DFT results

At the r2SCAN level, GeSiTe<sub>3</sub> [P2<sub>1</sub>/c] shows a bulk modulus of 11 GPa.